Simulation summary

- Sr8Bi3SbO2 (space group Amm2, no. 38): M06-SX (remark: doubtful: it includes the strain energy of another functional's geometry) alloy formation enthalpy from the I4/mmm parent compounds Sr4Bi2O and Sr4Sb2O 0.599 meV per atom
- Sr8BiSb3O2 (space group Amm2, no. 38): DFT-HSE06 (remark: doubtful: it includes the strain energy of another functional's geometry) alloy formation enthalpy from the I4/mmm parent compounds Sr4Bi2O and Sr4Sb2O -1.448 meV per atom